Simulation summary

Within PBE0-D3(BJ), the gas-phase reaction Zr(OtBu)4 + NH3 → Zr(NH2)(OtBu)3 + tBuOH (remark: not checked against measurements; the saddle lies below the separated products; the barrier from the reactants' complex may be much higher) is found to have an activation enthalpy at 298 K (one step, from separated reactants) of 30.5 kJ/mol and an activation entropy at 298 K and 1 bar (one step, from separated reactants) of -204 J/(mol K).
Within r²SCAN-D4//ωB97X-D3(BJ), gas-phase ligand exchange between SiHCl₃ and SiH(CH₃)₃ to form SiH₂Cl₂ and SiCl(CH₃)₃ (remark: not checked against measurements) is found to have an activation enthalpy at 298 K (from separated reactants, singlet path) of 147.2 kJ/mol.